η-TiNi3 (space group P63/mmc), at 300 K by DFT-r2SCAN -> frequency at 50% cumulative lattice thermal conductivity 131 cm^-1, frequency at 90% cumulative lattice thermal conductivity 214 cm^-1
alpha-diniobium carbide (space group No. 62), T/K = 300 by DFT-r2SCAN -> frequency at 50% cumulative lattice thermal conductivity 150 cm^-1, frequency at 90% cumulative lattice thermal conductivity 213 cm^-1
orthorhombic DyCuS$_2$ (space group No. 62), T/K = 300 by DFT-r2SCAN -> frequency at 50% cumulative lattice thermal conductivity 37 cm^-1, frequency at 90% cumulative lattice thermal conductivity 87 cm^-1
MnV4Se8 (space group F-43m), at 600 K by DFT-r2SCAN -> frequency at 50% cumulative lattice thermal conductivity 40 cm^-1, frequency at 90% cumulative lattice thermal conductivity 70 cm^-1
orthorhombic YWN$_3$ (space group No. 63), T/K = 300 by DFT-r2SCAN -> frequency at 50% cumulative lattice thermal conductivity 78 cm^-1, frequency at 90% cumulative lattice thermal conductivity 190 cm^-1
SrLaMgTaO6 (space group Pc), at 600 K by DFT-r2SCAN -> frequency at 50% cumulative lattice thermal conductivity 51 cm^-1, frequency at 90% cumulative lattice thermal conductivity 273 cm^-1
cubic Ho$_3$Au$_3$Sb$_4$ (space group No. 220), T/K = 300 by DFT-r2SCAN -> frequency at 50% cumulative lattice thermal conductivity 25 cm^-1, frequency at 90% cumulative lattice thermal conductivity 69 cm^-1
monoclinic CaCrO(AsO$_4$) (space group No. 15), T/K = 600 by r2SCAN+U -> frequency at 50% cumulative lattice thermal conductivity 77 cm^-1, frequency at 90% cumulative lattice thermal conductivity 417 cm^-1
vaterite-type erbium orthoborate (space group No. 15), T/K = 600 by DFT-r2SCAN -> frequency at 50% cumulative lattice thermal conductivity 58 cm^-1, frequency at 90% cumulative lattice thermal conductivity 263 cm^-1
tetragonal Zn$_2$GeS$_4$ (space group No. 121), T/K = 300 by DFT-r2SCAN -> frequency at 50% cumulative lattice thermal conductivity 47 cm^-1, frequency at 90% cumulative lattice thermal conductivity 78 cm^-1
monoclinic Cu$_2$SiTe$_3$ (space group No. 9), T/K = 300 by r2SCAN+rVV10 -> frequency at 50% cumulative lattice thermal conductivity 31 cm^-1, frequency at 90% cumulative lattice thermal conductivity 79 cm^-1
monoclinic bismuth disulfide (BiS$_2$) (space group No. 12), T/K = 300 by r2SCAN+rVV10 -> frequency at 50% cumulative lattice thermal conductivity 32 cm^-1, frequency at 90% cumulative lattice thermal conductivity 145 cm^-1
orthorhombic BaIn$_2$Se$_2$S$_2$ (space group No. 66), T/K = 300 by r2SCAN+rVV10 -> frequency at 50% cumulative lattice thermal conductivity 30 cm^-1, frequency at 90% cumulative lattice thermal conductivity 83 cm^-1
In2SnSiP4 (space group Fmm2), at 600 K by DFT-r2SCAN -> frequency at 50% cumulative lattice thermal conductivity 38 cm^-1, frequency at 90% cumulative lattice thermal conductivity 81 cm^-1
orthorhombic SrCaZnSbAs (space group No. 36), T/K = 300 by r2SCAN+rVV10 -> frequency at 50% cumulative lattice thermal conductivity 47 cm^-1, frequency at 90% cumulative lattice thermal conductivity 112 cm^-1
hexagonal Ca$_5$Cr$_3$O$_{12}$Cl (space group No. 173), T/K = 300 by r2SCAN+U -> frequency at 50% cumulative lattice thermal conductivity 48 cm^-1, frequency at 90% cumulative lattice thermal conductivity 175 cm^-1